First-principles data

transition-state theory on r²SCAN+rVV10 predicts that an isolated Pd adatom on one pseudomorphic Pd layer grown on Cu(111) (remark: not checked against measurements; the adatom is metastable, as it's lower once it enters or rearranges the surface; a lower route may have been missed; the added element's arrangement is assumed; the prefactor is assumed, and may be tenfold off) has a rate per path of hopping in the easiest direction (25 °C) of 2.7e+09 s⁻¹, a rate per path of hopping in the easiest direction (100 °C) of 1.6e+10 s⁻¹, a rate per path of hopping in the easiest direction (250 °C) of 1.3e+11 s⁻¹ and a rate per path of hopping in the easiest direction (400 °C) of 4.5e+11 s⁻¹.
r²SCAN ΔSCF on HSE06 geometries predicts that an O atom (bonded to 2 Ga at 1.83 to 1.84 Å and 1 In at 2.25 Å; 2.9 Å from the defect's centre; 5.0 Å into the amorphous InGa3Zn2O8 from the interface) at an O vacancy (charge 0; 2.5 Å into the amorphous InGa3Zn2O8 from the interface) in a stack of a-HfO₂ on a-InGa₃Zn₂O₈ (remark: atoms' shifts narrowly missed their lab check; one small model of the interface) has a core-level O 1s binding-energy shift (relative to the mean line inside the amorphous InGa3Zn2O8 without the defect) of 0.20 eV.
r2SCAN predicts that an H atom (neighbours Ga at 1.79 Å (which has 4 O), Zn at 2.21 Å (4 O), In at 2.28 Å (5 O); nearest O at 2.48 and 2.54 Å) at an O vacancy holding one H (charge +1; as H on metal; the missing O was bonded to 2 In, 1 Ga and 1 Zn; nearest metals Ga at 2.0 Å, Zn at 2.2 Å, In at 2.4 Å, In at 2.6 Å and In at 2.8 Å) in amorphous 4:1:1 indium-gallium-zinc oxide (remark: such values missed their lab check, which had only other elements; a learned potential made the glass) has a quadrupole coupling C_Q of ²H of 0.026 MHz and a field-gradient asymmetry η of 0.34.
r²SCAN on r²SCAN+rVV10 geometries gives reacted MeSO3H (split into CH3O3S (on Si) and H (on O)) on dried amorphous SiO2, with strained, exposed Si and 1.4 free OH per nm² (coverage 0.69 per nm²) (remark: one small patch, and a learned potential made the glass; the surface is metastable, as it has a lower form; other products may be lower) a shift of the vacuum level by the adsorbate (relative to the adsorbate-free surface) of -0.56 eV.
RPBE-D3//r²SCAN+rVV10 predicts that BMe3 adsorbed on bare Ge(100), with buckled dimers (p(2×2)) (coverage 0.78 per nm², intact) (remark: the same calculation in r2SCAN+rVV10 missed its lab check) has an adsorption energy (negative if bound) of -0.37 eV.
B2GP-PLYP-D3(BJ)//ωB97X-D3(BJ) gives the gas-phase dissociative ionization e⁻ + Si(CH2Ph)F3 → Si(CH2Ph)F2 + F⁺ + 2 e⁻ (remark: not checked against measurements) a thermochemical threshold energy at 0 K of 24.32 eV.
PBEsol gives randomly located hydrogen interstitial defects (H_i) in CoSi₂ (Fm3̄m, cubic) (2.9 per 100 lattice sites) a density of states at the Fermi level of 0.30 states/(eV atom).
HSE06 predicts that interstitial hydrogen near the interface between amorphous HfO₂ and the underlying amorphous SiO₂ (4.0 Å into the amorphous HfO2 from interface 2, bonded to 1 O at charge +1, bonded to 3 Hf at charge -1) (remark: one site in one model; a metastable level; the H stays a proton, with its electrons on the stack's own atoms; not converged with the cell's size; its depth differs with its charge; this method missed its lab check) has a transition level above valence band of amorphous HfO2 (0/-1) of 3.01 eV, a transition level below conduction band of amorphous HfO2 (0/-1) of 2.54 eV, a transition level above valence band of amorphous SiO2 (0/-1) of 3.55 eV and a transition level below conduction band of amorphous SiO2 (0/-1) of 3.93 eV.
PBEsol predicts that a stack of amorphous HfO2 between TaN(001) electrodes with 4.8 more O per nm² (interface 2) (remark: one small model of the interface; the same calculation in HSE06 failed its lab check) has an electron barrier from the Fermi level to the oxide's CBM of 0.93 eV.
r²SCAN+rVV10//rev-vdW-DF2 predicts that scission of surface-bound SiClN(CH₃)₂ into surface-bound N(CH₃)₂ and SiCl on the Ni/Si termination of NiSi(111) (remark: the same calculation in rev-vdW-DF2 missed its lab check; the surface itself rearranges; the saddle has no imaginary mode on a rigid slab; the barrier may be too low, as DFT didn't follow the whole path) has an activation barrier from the adsorbed reactant of 0.45 eV.
HSE06 ΔSCF on r²SCAN+rVV10 geometries predicts that a Cl atom (in Cl2H2NZr; bonded to Zr; accepting an H bond from N; Cl-Zr 2.52 Å) of the adsorbed product of the step N-ZrCl3* + NH3 → N-ZrCl2(NH2)* + HCl (earlier: ZrCl4 binds at N-H and loses Cl as HCl) on β-Si3N4(0001) with 6.0 NH2 and 6.0 NH per nm² (coverage 0.67 per nm²) (remark: not checked against measurements; the product may have lower forms) has a core-level Cl 2p3/2 binding-energy shift (relative to Cl bonded to Zr in gaseous ZrCl4) of -4.14 eV.
r²SCAN+rVV10//rev-vdW-DF2 predicts that the elementary step CH₂CCH* → CHCCH* + H* on Si-terminated MoSi₂(101̄1) (hexagonal phase) (remark: not checked against measurements) has a reaction energy (each species adsorbed separately) of -0.24 eV.
LAK predicts that RhLaSi (P2₁3, cubic) (r2SCAN structure) has a ballistic conductance per area (across the (001) plane) of 0.196 ×10¹⁵ S/m², a ballistic conductance per area (across the (110) plane) of 0.197 ×10¹⁵ S/m² and a ballistic conductance per area (across the (111) plane) of 0.202 ×10¹⁵ S/m².
ωB97M-V/SMD//B3LYP-D4 gives the intermediate in the aqueous cleavage of the In-Sb bond of In(OH)2(H2O)-SbH2 (a cluster model of InSb) by water (3 further explicit waters, in pure water, hydrolysis; at this point: with the bond whole and no new group other than water on the metal) a In-Sb Wiberg bond order (bond to the leaving group) of 0.42, an intrinsic atomic orbital charge on the central In of 1.47 e and an intrinsic atomic orbital charge on the leaving Sb of 0.51 e.
HSE06 ΔSCF on r²SCAN+rVV10 geometries gives a C atom (in CH4AlO; bonded to 3 H and Al) of the adsorbed product of the step O-AlMe2* + H2O → O-AlMe(OH)* + CH4 (earlier: AlMe3 monomer binds at O-H and loses Me as CH4) on surface-hydroxylated (0001) α-Al₂O₃ (areal density of bridging OH = 15.3 nm⁻²) (coverage 0.73 per nm²) (remark: its lab check passed, but had no case like this; the product may have lower forms) a core-level C 1s binding energy (from the vacuum level of the adsorbate-free surface, calibrated to one measured line) of 287.37 eV.
PBE0-D3(BJ) predicts that gaseous Zr(MeCp)H3 has a dipole moment of 1.87 D, a HOMO energy of -7.47 eV, a calculated HOMO-LUMO gap of 5.92 eV, a zero-point energy of 340.4 kJ/mol, a standard entropy at 298 K of 374 J/(mol K) and a harmonic wavenumber of the strongest infrared band of 1606 cm-1.